{"compound": "SiO2/Si0.5Ge0.5(001) interface with the Si0.5Ge0.5 strained to Si", "system": "Si dangling bond (backed by two Si and one Ge, a centre of the Pb family) near the interface, 0.9 Å into the Si0.5Ge0.5 from interface 1, total charge 0, reaction: Si-H + H2O → Si-OH + H2", "method": "RPBE + transition-state theory with a kT/h prefactor", "remark": "one path at one site in one model; not checked against measurements", "log10(k_reverse [s⁻¹]) at 125 °C, incl. ZPE": -8.9, "log10(k_reverse [s⁻¹]) at 400 °C, incl. ZPE": 0.2}